First-principles data

Formula & Space group & Method & Remark & Result \\
\hline
ordered Cd₀.₂₅Zn₀.₇₅O & Pmn2₁, orthorhombic & r²SCAN+SOC & The undoped crystal's own electrons and holes change the coefficient by 10 μV/K or more up to 10¹⁹ per cm³ at 900 K, and the second set's often at heavier doping and lower temperature too. Those values, of which some even have their sign reversed, hang on the gap, and on giving electrons and holes the same relaxation time. r2SCAN usually makes a gap too narrow. HSE06 gives these bands a gap of 1.98 eV & ratio of electrical conductivity to relaxation time at 600 K without doping 0.0035 ×10¹⁸ per Ω m s; ratio of electrical conductivity to relaxation time at 900 K without doping 0.080 ×10¹⁸ per Ω m s \\
Na2PtSe2 & Cmc21 & r²SCAN & - & electron polaron coupling constant α 1.83; binding energy of the electron polaron 38 meV; m*_pol (electron) 0.97 m₀; hole Fröhlich coupling constant 2.22; hole polaron binding energy 46 meV; hole-polaron mass m_pol 2.2 m₀ \\